AlO on the (110) surface of molybdenum | rev-vdW-DF2 | smallest bond length between Al of the adsorbate and Mo of the surface 2.65 angstrom | smallest bond length between O of the adsorbate and Mo of the surface 2.12 angstrom | Al–O bond length in the adsorbate 1.91 angstrom